BaSr₂Mn₂Si₄O₁₄ (C2, monoclinic) by DFT-HSE06 -> computed least direct gap 3.60 eV
AgPF6 (R-3) by DFT-HSE06 -> computed least direct gap 5.70 eV, computed band gap with spin-orbit coupling 5.57 eV, computed least direct gap with spin-orbit coupling 5.59 eV
Pb₂CuO₂Cl₂ (I4/mmm, tetragonal) by r2SCAN+rVV10 -> computed least direct gap 0.96 eV, computed band gap with spin-orbit coupling 0.81 eV
Mn5O9F (P1) by DFT-HSE06 -> computed least direct gap 2.31 eV
Ce₂Th₃O₉ (I4̄m2, tetragonal) by DFT-HSE06 -> computed least direct gap 1.95 eV
Cs₃Zn₂CoF₉ (R3̄m, rhombohedral) by DFT-HSE06 -> computed least direct gap 4.72 eV
potassium magnesium chloride (P4/mbm, tetragonal) by DFT-HSE06 -> computed least direct gap 6.31 eV, computed band gap with spin-orbit coupling 5.98 eV
C14H10ClN3Pt (C2/c) by r2SCAN+rVV10 -> computed least direct gap 2.05 eV, computed band gap with spin-orbit coupling 1.96 eV
Hg₃VSe₂F₆ (C2/m, monoclinic) by DFT-HSE06 -> computed least direct gap 3.20 eV, computed band gap with spin-orbit coupling 3.20 eV
CsNiUS₃ (Cmcm, orthorhombic) by DFT-HSE06 -> computed least direct gap 1.70 eV
C14H8Cd3N10S6 (P-1) by DFT-HSE06 -> computed least direct gap 3.70 eV, computed band gap with spin-orbit coupling 3.68 eV
CaTi₂WO₈ (C2/m, monoclinic) by DFT-HSE06 -> computed least direct gap 3.64 eV, computed band gap with spin-orbit coupling 3.41 eV, computed least direct gap with spin-orbit coupling 3.63 eV